Computed values

compound	system	theory	d_NN(Mo–Ga) at q = +2 [angstrom]	d_NN(Mo–Al) at q = +1 [angstrom]	d_NN(Mo–Ga) at q = 0 [angstrom]
luzonite-type Ga3AlAs4	molybdenum interstitial, ordered alloy	HSE06	2.61	2.60	2.55